Within PET-OMat-S+D3(BJ) (machine-learned potential), SbGa4As5 in I-4 is found to have a formation energy per atom of -0.08 eV per atom. Within PET-OMat-S (machine-learned potential), CrMnPGe in P3m1 (remark: not the ground state) is found to have a formation energy per atom of -0.28 eV per atom. AgGaOS in R3m was studied in LDA, where its formation energy per atom equals -0.74 eV per atom. Within SevenNet-0 (machine-learned potential), SnZr2GeO8 in Pmm2 is found to have a formation energy per atom of -2.34 eV per atom. Within PBE, GeZrN2 in R-3m is found to have a formation energy per atom of -0.52 eV per atom. RuAl2 in I4/mmm was studied in PBE, where its formation energy per atom equals -0.67 eV per atom. InGaAlAs3 in P3m1 was studied in PBEsol, where its formation energy per atom equals -0.29 eV per atom. WMoSe6 in P4/mmm was studied in r2SCAN (remark: doubtful: it includes the strain energy of another functional's geometry), where its formation energy per atom equals 0.18 eV per atom. TaPtS4 in P2/m was studied in PBE (remark: doubtful: it includes the strain energy of another functional's geometry), where its formation energy per atom equals -0.61 eV per atom. Mo3TiS8 in P-6m2 was studied in r2SCAN+D3(BJ), where its formation energy per atom equals -1.13 eV per atom. Ni9Ga3C in P4/mmm was studied in vdW-DF-cx (remark: doubtful: it includes the strain energy of another functional's geometry), where its formation energy per atom equals -0.23 eV per atom. Within PBEsol, ScBiFe2O6 in R3 (FM ordering) (remark: doubtful: it includes the strain energy of another functional's geometry) is found to have a formation energy per atom of -1.76 eV per atom. HfCrN2 in P-6m2 was studied in PBEsol, where its formation energy per atom equals -1.00 eV per atom. In experiments on VB2 (P6/mmm), the formation enthalpy is -203.9 kJ/mol (hexagonal). Within SCAN, AlB2-type VB2 is found to have a formation energy per atom of -0.73 eV per atom. Within PBE, TiSiC2 in P63mc is found to have a formation energy per atom of -0.12 eV per atom. Within r2SCAN, KNaTa2Se6 in P4/mmm is found to have a formation energy per atom of -0.84 eV per atom. WReSe3Te in P3m1 was studied in rev-vdW-DF2, where its formation energy per atom equals -0.17 eV per atom. Cu2TlS2 in I4/mmm was studied in PBEsol (remark: doubtful: it includes the strain energy of another functional's geometry), where its formation energy per atom equals -0.27 eV per atom. Within WC, MgMnTe2 in P-3m1 (remark: not the ground state; doubtful: it includes the strain energy of another functional's geometry) is found to have a formation energy per atom of -0.37 eV per atom. Within r2SCAN, Mg2Zn3O5 in R3m (remark: doubtful: it includes the strain energy of another functional's geometry) is found to have a formation energy per atom of -2.15 eV per atom. Mo5Cr2 in Fmmm was studied in MACE-MPA-0 (machine-learned potential), where its formation energy per atom equals 0.07 eV per atom. Ca2MgPdCu in Imm2 was studied in PET-OMat-S (machine-learned potential), where its formation energy per atom equals -0.40 eV per atom. BaSrCuO3 in Imm2 was studied in r2SCAN+D4 (remark: doubtful: it includes the strain energy of another functional's geometry), where its formation energy per atom equals -2.25 eV per atom. KLi6BiO6 in R-3m was studied in revPBE+D3(BJ) (remark: doubtful: it includes the strain energy of another functional's geometry), where its formation energy per atom equals -1.77 eV per atom. Within PBE, Ni2PCl in P-4m2 is found to have a formation energy per atom of -0.24 eV per atom. Within PBE, PbZn2PSb in P4mm is found to have a formation energy per atom of 0.06 eV per atom. In the lab, TiP (P63/mmc) shows a formation enthalpy of -283 kJ/mol (hexagonal, 298 K). Within PBE, TiP in P63/mmc (remark: doubtful: it includes the strain energy of another functional's geometry) is found to have a formation energy per atom of -1.21 eV per atom. Within LDA, Pb3ZrHf2O9 in Pm is found to have a formation energy per atom of -2.91 eV per atom. Within r2SCAN, InGaAl2Se6 in P-3m1 (remark: doubtful: it includes the strain energy of another functional's geometry) is found to have a formation energy per atom of -0.66 eV per atom. Within WC, Cd7S6Se in R3m (remark: doubtful: it includes the strain energy of another functional's geometry) is found to have a formation energy per atom of -0.60 eV per atom. Within PBEsol, Cd6S3Te2Se in P31m (remark: doubtful: it includes the strain energy of another functional's geometry) is found to have a formation energy per atom of -0.48 eV per atom. ZnIn2Se4 in Ama2 was studied in PBEsol, where its formation energy per atom equals -0.55 eV per atom.